Formula & System & Theory & Remark & Barrier height for polarization switching [meV per formula unit] \\
\hline
w-Al₀.₈₃Sc₀.₁₇N:La with La at 4.17% of cation sites & σ = 0, Al₃₈Sc₈La₂N₄₈ SQS (one configuration), lowest path found for P reversal of 48 f.u., no constraint on the path & DFT (PBEsol) & not checked against measurements & 66.6 \\
polar o-phase of HfO₂ (Pca2₁) & (001)-oriented film at +3% biaxial strain, lowest unconstrained polarization-switching path found for 32 formula units & r2SCAN meta-GGA & not checked against measurements; the path passes a structure below both polar states; its saddle is one of uniform reversal & 2.5 \\